CuAg3Au2 (P-1) by r²SCAN → partial DOS of Cu 3d states at E<sub>F</sub> per eV and Cu atom 0.094, partial DOS of Ag 4d states at E<sub>F</sub> per eV and Ag atom 0.043, partial DOS of Au 5d states at E<sub>F</sub> per eV and Au atom 0.074
BaLa<sub>3</sub>Ag<sub>4</sub> (P4/mmm) by r²SCAN → partial DOS of Ba 5d states at E<sub>F</sub> per eV and Ba atom 0.76, partial DOS of La 5d states at E<sub>F</sub> per eV and La atom 1.06, partial DOS of La 4f states at E<sub>F</sub> per eV and La atom 0.13, partial DOS of Ag 4d states at E<sub>F</sub> per eV and Ag atom 0.059